Computed values

gas-phase dissociative ionization e⁻ + SnMe3I → SnMe2I⁺ + CH3 + 2 e⁻
functional: CCSD(T)//ωB97X-D3(BJ)
remark: not checked against measurements
thermochemical reaction threshold ΔE(0 K): 9.73 eV

rocksalt MgO with 4 Mg replaced by Be in a supercell of 16 formula units, one quasi-random cell, (001) film at -1% biaxial strain, space group P1, pseudocubic axes a ≤ b, single domain at 0 K and fixed strain
functional: LDA
remark: not checked against measurements; r2SCAN+rVV10 misses the rise in permittivity seen in real (Be,Mg)O films
relative permittivity normal to the film between −1 and +1 MV/cm: 10.8
induced polarization along the film normal at E = 1 MV/cm: 0.87 μC/cm2
stored energy density U (E = 1 MV/cm, out of plane): 0.43 J/cm³

otherwise H-covered Si(001)-2×1 with unrebonded SB steps, reaction CH3* + H* → CH4(g) (recombinative desorption) at two neighbouring atoms of a step's edge (Si-CH3 and Si-H), 4.73 nm² cell
functional: transition-state theory on rev-vdW-DF2//r2SCAN+rVV10
remark: r2SCAN+rVV10 missed its lab check on barriers; a spin crossing wasn't calculated; a state with two lone dangling bonds may have a lower, spin-polarized form
log10 of the rate coefficient for crossing the barrier, in s⁻¹, at 400 °C: -7.4
log10 of the rate coefficient for crossing the barrier, in s⁻¹, at 600 °C: -2.7
log10 of the rate coefficient for crossing the barrier, in s⁻¹, at 800 °C: 0.2
log10 of the rate coefficient for crossing the barrier, in s⁻¹, at 1000 °C: 2.3

Si3Ge (P-4m2) with In on 0.694% of the Si sites (2.5×10²⁰ cm⁻³), ordered alloy, periodic array of neutral dopants, site beside 2 Si and 2 Ge, at the undoped r2SCAN lattice, site symmetry mm2, no spin-orbit coupling
functional: TASK on r2SCAN geometries
remark: the same calculation in HSE06 missed its lab check; another form is close in energy, and other methods may prefer it
optical effective mass along c of the undoped host in the rigid-band approximation at the same hole concentration: 0.284 m_e
conductivity effective mass perpendicular to c for the undoped host with rigid bands at the same hole concentration: 0.287 m_e

bare W(110), C atom (bonded to O and 2 C, and to W of the surface; one of 2 alike) of intact adsorbed hexafluoroacetylacetone (enol), coverage 0.88 per nm²
functional: RPBE ΔSCF on r2SCAN+rVV10 geometries
remark: its lab check passed, but had no case like this
carbon 1s electron binding energy below the Fermi level after calibration against a single experimental peak: 285.57 eV

hydrolysis of the Si–O bond of Si(OH)3-OH in aqueous solution, microsolvated by 3 additional waters, in pure water, associative channel
functional: PBE0-D3(BJ)/SMD//B3LYP-D4
remark: this method missed its lab check; in ωB97M-V/SMD it lies below a neighboring minimum, so is no barrier from that side
G_rel of the 1st TS (forming Si–O bond, 25 °C, zero at separated reactants): 60.2 kJ/mol
relative Gibbs energy of TS2 (2 H transfers, 25 °C, separated reactants = 0): 83.6 kJ/mol
free energy of the third transition state (2 hydrogen transfers) relative to the isolated reactants at 25 °C: 83.4 kJ/mol

gas-phase reaction Al(OMe)3 + H2S → Al(OMe)2(SH) + MeOH
functional: PBE0-D3(BJ)
imaginary frequency of the transition state (absolute value): 660 cm-1
length of the S-H bond being cleaved at the first-order saddle point: 1.512 angstrom
length of the Al-O bond being cleaved at the first-order saddle point: 1.781 angstrom
O-H distance of the forming bond at the TS: 1.407 angstrom
Al-S distance of the forming bond at the TS: 2.445 angstrom

isolated He⁰–Hf⁰ atom pair, pair energy minus the sum of the isolated-atom energies, lowest state found
functional: scalar-relativistic PBE0
remark: not checked against measurements
interaction energy at a separation of 0.35 Å: 656.3 eV
interaction energy at a separation of 0.4 Å: 463.8 eV
interaction energy at a separation of 0.45 Å: 334.6 eV
interaction energy at a separation of 0.5 Å: 245.5 eV

bare beta-Si3N4 (0001), band of the torsion of CH3 bonded to C (mixed with the torsion of CH3 bonded to N; one mode per cell) at the reacting site after the step Hf(NEtMe)4 → Hf(NEtMe)3* + NEtMe*, computational cell 1.5 nm² in area
functional: rev-vdW-DF2
remark: such values missed their lab check in r2SCAN+rVV10; the product may have lower forms; less sure, as it couples to atoms that were held
ν̃_harm: 296 cm-1

gaseous Co(C2H4), name: (ethylene)cobalt
functional: ωB97M-V//ωB97X-D3(BJ)
remark: a ground state's spin is unsure; spin-contaminated
contribution of cobalt 4s atomic orbitals to the molecular orbital that loses an electron on vertical ionization: 72 %
contribution of cobalt 3d atomic orbitals to the molecular orbital that loses an electron on vertical ionization: 19 %
fraction of the vertically ionized orbital outside the occupied free-atom shells: 5 %
hole-orbital RMS radius (vertical ionisation): 1.7 angstrom

Rh(111) with 4.0 Br per nm² on its terrace, etch step *RhBr + *Br → RhBr2(g) (the Rh is an adatom, and takes Br from the terrace), 0.99 nm² cell
functional: rev-vdW-DF2//r2SCAN+rVV10
remark: not checked against measurements; a higher saddle may lie on the way; another form of the site takes a further ligand with no barrier; its electronic state is in doubt; r2SCAN+rVV10's magnetism here may be an artefact
activation barrier: 0.12 eV
reverse activation barrier relative to the adsorbed products: 0.47 eV

fluorinated α-Al2O3(1-102), with 8.2 terminal F and 8.2 bridging F per nm², surface F atom (bonded to 3 Al; 1.5 Å below the surface's top heavy atom; one of 10 alike)
functional: r2SCAN on r2SCAN+rVV10 geometries
remark: the surface is metastable, as it has a lower form
net Bader charge of the fluorine atom in the ground state: -0.89 e
net Bader charge of the core-ionized fluorine atom, core-hole charge included: -0.09 e

TiAlN2 (I41/amd), Ni migration by the vacancy mechanism, an ordered alloy, on N's site, paired with a vacancy of N
functional: RPBE on r2SCAN geometries
remark: not checked against measurements
impurity–vacancy binding energy (positive if attractive): 0.86 eV

Si28B6P4O75 glass (a borophosphosilicate with Si, B and P in the atomic proportions 14:3:2), one Ar atom
functional: rev-vdW-DF2 on r2SCAN+rVV10 geometries
remark: not checked against measurements; the glass is a bond-switching model
permeation energy barrier ΔE_perm (top of the easiest pathway through the glass, with the free gas as zero), median value for 5 cells: 1.08 eV
energy barrier for diffusion along the easiest path through the glass (highest point minus lowest-energy site, median of 5 supercells): 1.23 eV

reduced-density amorphous InGaZnO4 (ρ = 4.75 g cm⁻³), 24 Ga atoms, undefected host, quenched structure no. 3
functional: r2SCAN with semicore states
remark: such values missed their lab check; a learned potential made the glass
absolute gallium-71 quadrupolar coupling C_Q averaged over all gallium atoms: 17.7 MHz
mean abs(C_Q) of ⁷¹Ga (23 sites, Ga–O CN = 4): 17.8 MHz

isolated Rh⁰–Ba⁰ atom pair, energies in the center-of-mass system, collision at zero impact parameter, lowest state found
functional: scalar-relativistic CCSD(T)
remark: not checked against measurements; less sure, as one determinant describes the pair poorly
closest-approach distance at 1 eV: 1.817 angstrom
closest-approach distance at 1000 eV: 0.722 angstrom

bilayer of WSSe (S-W-Se from the bottom) on WSSe (Se-W-S from the bottom) sliding from AbA BcB to AbA CaC stacking, anion positions in capital letters, lowest atomic plane first
functional: HSE06-D3(BJ) on r2SCAN+rVV10 geometries
remark: not checked against measurements
change in the electrostatic potential offset (upper vacuum plateau minus lower): 113.9 mV
2D ferroelectric polarization (half the magnitude of the out-of-plane dipole change per area on switching): 0.504 pC/m

isolated Mn⁰–Zr⁰ atom pair, pair energy minus the sum of the isolated-atom energies, lowest state found
functional: scalar-relativistic Hartree-Fock
remark: not checked against measurements
interaction energy at a separation of 2 Å: 3.264 eV

unimolecular gas-phase decomposition of TiCl4(CO) to TiCl4 + CO
functional: PBE0-D3(BJ)//ωB97X-D3(BJ)
remark: not checked against measurements
bond dissociation energy D_0: 0.04 eV

gaseous CHFCl2, name: dichlorofluoromethane
functional: binary-encounter-Bethe (BEB) theory on Hartree-Fock orbitals with an ωB97M-V threshold
remark: not checked against measurements
total electron impact ionisation cross-section at 12 eV: 0.0197 Å²
total electron impact ionisation cross-section at 15 eV: 0.708 Å²
total electron impact ionisation cross-section at 20 eV: 2.43 Å²
total electron impact ionisation cross-section at 30 eV: 5.22 Å²
total electron impact ionisation cross-section at 50 eV: 7.83 Å²
total electron impact ionisation cross-section at 70 eV: 8.56 Å²

bare TiN(100), surface Ti atom (bonded to 5 N, and to Cl of the adsorbate; 0.1 Å below the adsorbate-free surface's top heavy atom; one of 2 alike) beside the adsorbed product of the step HfCl3* → HfCl2* + Cl* (earlier: HfCl4 dissociates at its bond to Cl), coverage 0.86 per nm²
functional: RPBE ΔSCF on r2SCAN+rVV10 geometries
remark: its lab check passed, but had no case like this; the product may have lower forms
XPS chemical shift of Ti 2p3/2 from the substrate component: 0.04 eV

gas-phase abstraction reaction of H atoms with MoOF4 to give MoOF3 and HF
functional: PW6B95-D3(BJ)//ωB97X-D3(BJ)
remark: the same calculation in ωB97M-V missed its lab check on transition metals' reaction enthalpies
H(products) − H(reactants) at 298 K: -138.8 kJ/mol

a-HfO2 (6.7 OH/nm²), reaction [C6H5N]H* + Hf(NEtMe)4 → [C6H5N]Hf(NEtMe)3* + HNEtMe (Hf(NEtMe)4 = tetrakis(ethylmethylamido)hafnium) at a full inhibitor layer of aniline (bound by aniline + OH* → C6H6N* + H2O; 4.2 per nm²), 1.19 nm² of surface per supercell
functional: optB88-vdW//r2SCAN+rVV10
remark: not checked against measurements; a higher saddle may lie on the way; an unconfirmed saddle; one patch of a glass that a learned potential made
saddle-point energy relative to the isolated reactants: 1.24 eV

Si–O bond cleavage in SiF3-OB(OH)3⁻ (borosilicate glass cluster model) by H3PO4 in aqueous solution, associative pathway, 3 additional explicit waters, etchant concentration 1 mol/L
functional: PBE0-D3(BJ)/SMD//B3LYP-D4
remark: this method missed its lab check
overall free-energy barrier ΔG‡ (25 °C, largest climb from the reactants or any earlier minimum): 29.6 kJ/mol
log10 k (Eyring, per bond, k in s⁻¹, 25 °C, 1 M etchant): 7.6